First-principles data

uncovered W(110) vs. NH$_{2}$/NH-terminated amorphous Si$_{3}$N$_{4}$ (4.3 and 4.3 per nm² respectively), initial uptake of methoxo(methyl)bis(methylcyclopentadienyl)hafnium after the inhibitor acetylacetone (enol) (100 Pa; a layer with a one-molecule gap in each cell wherever it stays), precursor supplied at 10 Pa by transition-state theory on optB88-vdW//r2SCAN+rVV10 (no better than guessing on published processes) (remark: r2SCAN+rVV10 missed its lab check on sticking probabilities; first steps on ideal surfaces, not a film's selectivity; one patch of a glass that a learned potential made; the limits are for a further step that takes 1 s or no time; the slab has a lower form; this approach missed its lab check on selectivity; uptake on W(110) may be too low) => lower bound on log10 of the ratio of uptake rates, W(110) to Si$_{3}$N$_{4}$, at 150 °C 3.6, lower bound on log10 of the ratio of uptake rates, W(110) to Si$_{3}$N$_{4}$, at 250 °C 0.5, lower bound on log10 of the ratio of uptake rates, W(110) to Si$_{3}$N$_{4}$, at 350 °C -1.6, upper limit of log10(R_W(110)/R_Si$_{3}$N$_{4}$) for uptake at 150 °C 20.7, upper limit of log10(R_W(110)/R_Si$_{3}$N$_{4}$) for uptake at 250 °C 13.5, upper limit of log10(R_W(110)/R_Si$_{3}$N$_{4}$) for uptake at 350 °C 11.5